crystal & symmetry & case & method & remark & result \\
\hline
VMoP2 & P-3m1 & - & r²SCAN & - & calculated band gap 0.00 eV \\
Au2Al(100) & Pnma & 13.6 Å thin film & HSE & doubtful & density of states within about 0.2 eV of the Fermi level 0.219 states/eV per atom \\
BaZnIn6 & P4/mmm & neutral point defect H_i, 32-atom simulation cell, with respect to the elemental phases & r²SCAN & - & defect formation energy 0.53 eV \\
BaMg2S3(010) & Immm & 7.7 Å thin film & GAM & - & electron affinity 2.68 eV \\
SrPt3Si2 & P6/mmm & point defect Sn_Si, 1 out of 12 & HSE12 & - & density of states within about 0.4 eV of the Fermi level 0.366 states/eV per atom \\
δ-WN & P-6m2 & B substituting for N, 1 in 18 & GGA-PBEsol & - & substitution energy -1.23 eV \\
SnMoO4 & I4_1md & - & HSE & not the ground state; doubtful & calculated band gap 0.43 eV \\
Bi3GaO6 & P2_1/c & - & TASK & doubtful & hole mass (harmonic mean over directions) 1.920 m_e \\
Mn2NiO8 & P-3 & - & LDA+U+SOC & - & largest spin moment on one atom 1.590 μB; largest orbital moment on one atom, in size 0.221 μB \\
Mg4AgCu(100) & I422 & 16.2 Å thin film & r²SCAN & - & mean distance to the nearest neighbour 2.725 Å; distance between the film's outermost nuclei 14.94 Å; shortest distance between two atoms 2.666 Å \\
InTaO4 & C2/m & W substituting for Ta, 1 in 6 & r²SCAN & - & net spin moment of the cell 1 μB \\
Ba6Ga5O & R-3c & neutral Ga vacancy (4-fold site), 24-atom cell, from the pure elements & HSE & doubtful: it includes the strain energy of another functional's geometry & defect formation energy 1.87 eV \\